DFT results

MgGeO3 [Pbca], -2.25% biaxial strain in the (001) plane by r2SCAN+D3(BJ)-ATM -> directionally averaged hole effective mass (harmonic mean) 6.471 m_e, strain energy Es 8.357 meV per atom, average in-plane stress (tensile positive) -5.399 GPa
ZnSnGe2O6 [R3, no. 146], R3-ordered, unlike-pair fraction 58% by DFT (PBEsol) -> E − E(R3 order, 100% unlike pairs) 1.748 meV per atom
Fe6PtCo [P-6m2, no. 187] by rev-vdW-DF2 (remark: not the ground state; doubtful: it includes the strain energy of another functional's geometry) -> E_f 0.10 eV atom⁻¹
SnNiCl6 [R-3, no. 148] by TPSS -> net magnetization 0.26 μ_B/atom
VNbCu2O6 [R3, no. 146] by r2SCAN meta-GGA -> unit-cell parameter a 5.090 Å, lattice constant c 14.15 Å, crystal density 5.758 g/cm³, mean nearest-neighbor separation 1.891 Å, min. Cu–1NN distance 2.049 Å, longest Cu bond length in the first coordination shell 2.292 Å
TcK2F6 [P-3m1, no. 164] by r2SCAN meta-GGA -> crystal density 3.687 g/cm³, mean nearest-neighbor separation 2.121 Å, unit-cell parameter a 5.755 Å, lattice constant c 4.555 Å, average distance from the K site to its 12 nearest neighbors 2.865 Å [measured: a = 5.807, c = 4.645 Å (K2GeF6 type)]
Fe3In4 [C2/m] by r2SCAN meta-GGA -> density of states within about 0.4 eV of the Fermi energy 0.589 states/eV per atom, maximum atom-resolved spin moment 2.705 Bohr magnetons
Hf2GeSiO8 [P-4m2], +0.5% biaxial strain in the (001) plane by GW (G₀W₀@PBEsol) -> calculated min. direct gap 5.388 eV
SnCa2Se4 [Cmmm, no. 65] by HSE06 hybrid DFT -> calculated min. direct gap 1.228 eV, median optical transition energy 5.986 eV
PbBeMgSiAs4 [C2, no. 5] by PET-MAD-S 1.6+D3(BJ) (machine-learned potential) -> modulus of rigidity (Hill average) 33.04 GPa, E_VRH 84.06 GPa, VRH Poisson's ratio 0.272, aggregate compressional wave velocity VP 4.550 km/s, transverse wave speed cT in a polycrystalline solid 2.546 km/s, Debye temperature (elastic) 296.1 K
ZnNiPt2 [I4/mmm, no. 139], FM state by DFT-LDA -> calculated bandgap energy 0.00 eV
GaTa2C MAX phase by MS2 -> density of states within about 0.2 eV of the Fermi energy 0.373 states/eV per atom
TlIr2Sc4 [R-3m, no. 166] by HSE06 hybrid DFT -> density of states within about 0.2 eV of the Fermi energy 0.365 states/eV per atom
1T-TaS2 [P-3m1, no. 164], uniaxial strain ∥ [11-20]: -1.5% by HSE06+D3(BJ) -> density of states within about 0.2 eV of the Fermi energy 0.384 states/eV per atom, Fermi velocity averaged over the Fermi surface 6.791 10⁵ m/s
MnPdP [P4/nmm] by MACE-MPA-0 (machine-learned potential) -> E_f -0.29 eV atom⁻¹
ordered SnS1.5Se0.5 [C2/m, no. 12], +2% (001) biaxial strain by r2SCAN+D3(BJ) -> directionally averaged hole effective mass (harmonic mean) 0.944 m_e, strain energy Es 4.625 meV per atom, average in-plane stress (tensile positive) 1.528 GPa
ScB3N4 [Amm2, no. 38], Imm2-ordered by HSE06 hybrid DFT -> reflectivity R(λ = 589 nm) 20.07 %, 589 nm refractive index 2.555, k at 589 nm 0.384, 193 nm refractive index 2.508
VTlBr6 [F-43m, no. 216] by LDA+U (remark: doubtful: the gap is so narrow that the bands may be crossed or inverted) -> calculated min. direct gap 0.125 eV
Hg4Cd3S3Se4 [R3m, no. 160] by r2SCAN meta-GGA (remark: doubtful) -> density of states within about 0.4 eV of the Fermi energy 0.334 states/eV per atom
NiGe [C2/m] by RPA@r2SCAN -> total energy with respect to the P213 structure -33.54 meV per atom
NiSe2 [P6_3/mmc, no. 194] by OFR2 (remark: doubtful: it includes the strain energy of another functional's geometry) -> E_f -0.16 eV atom⁻¹ [measured: NiSe2 (Pa-3): formation enthalpy = -26 kcal/mol (298 K)]
Cu3NiCo4 [R-3m, no. 166] by PBEsol+DMFT -> calculated bandgap energy 0.00 eV
Mo4Ir2PtAg [Pmm2], +2.25% biaxial strain in the (001) plane by DFT (PBEsol) -> mean atomic volume 15.3 Å³/atom
CSe2 [P4_2/mnm, no. 136], under 6 GPa by HSE06 hybrid DFT -> calculated min. direct gap 1.942 eV